Simulation summary

Calculations on La4BiNSe2 [Cmcm] with r2SCAN+rVV10 yield a Drude plasma energy ħΩ_p of 2.05 eV, an rms electron group velocity at EF of 2.91 ×10⁵ m/s, a ρ0 × λ of 35.7 ×10⁻¹⁶ Ω m², a min. plasma freq. of 1.35 eV, a maximum plasma energy ħω_p of 2.33 eV and a resistivity × MFP along the best axis of 27.8 ×10⁻¹⁶ Ω m².
Calculations on Cm2Rh3Cu [R-3m] with r2SCAN yield a Drude plasma energy ħΩ_p of 3.84 eV, an rms electron group velocity at EF of 3.55 ×10⁵ m/s, a ρ0 × λ of 12.5 ×10⁻¹⁶ Ω m², a min. plasma freq. of 3.79 eV, a maximum plasma energy ħω_p of 3.95 eV and a resistivity × MFP along the best axis of 12.2 ×10⁻¹⁶ Ω m².
With r2SCAN, we obtain for HfAuZn2 [Cmcm] a Drude plasma energy ħΩ_p of 4.75 eV, an rms electron group velocity at EF of 4.85 ×10⁵ m/s, a ρ0 × λ of 12.1 ×10⁻¹⁶ Ω m², a min. plasma freq. of 3.03 eV, a maximum plasma energy ħω_p of 6.01 eV and a resistivity × MFP along the best axis of 8.17 ×10⁻¹⁶ Ω m².
With r2SCAN, we obtain for ScHfPt [Pnma] a Drude plasma energy ħΩ_p of 2.35 eV, an rms electron group velocity at EF of 2.85 ×10⁵ m/s, a ρ0 × λ of 29.4 ×10⁻¹⁶ Ω m², a min. plasma freq. of 2.07 eV, a maximum plasma energy ħω_p of 2.66 eV and a resistivity × MFP along the best axis of 26.5 ×10⁻¹⁶ Ω m².